First-principles data

Calculations on the reaction Ru(acac)2(CO)2* → Ru(CH3C(O)CHC(CH2)O)(acac)(CO)2* + H* on Ru(0001) precovered with 15.7 Si per nm² (1.59 nm² cell, acac: acetylacetonate) with harmonic transition-state theory on RPBE//rev-vdW-DF2 (remark: the search may have missed a lower arrangement of the layer; the barrier may be too low, as DFT didn't follow the whole path) yield a log10 of the reactive sticking coefficient at 300 °C of -21.0.

With harmonic transition-state theory on r²SCAN+rVV10//rev-vdW-DF2, we obtain for the reaction CO* → C* + O* on Mo(110) precovered with 8.9 C per nm² (1.12 nm² cell) (remark: the same calculation in rev-vdW-DF2 missed its lab check on clean surfaces' barriers; the layer has a lower arrangement that the search missed; the surface itself rearranges; the layer rearranges into a higher form than its reference, and a lower one may exist; may include a further rebuilding of the surface; any barrier to entering the layer is left out) a log₁₀ of the reaction probability per gas-surface collision at 300 °C, without blocking by the layer of 0.0.

Calculations on the reaction O2* → 2 O* on Rh(111) precovered with 1.3 (Cp) per nm² (1.57 nm² cell) with harmonic transition-state theory on RPBE//rev-vdW-DF2 (remark: any barrier to entering the layer is left out) yield a log₁₀ of the reaction probability per gas-surface collision at 300 °C, without blocking by the layer of 0.0.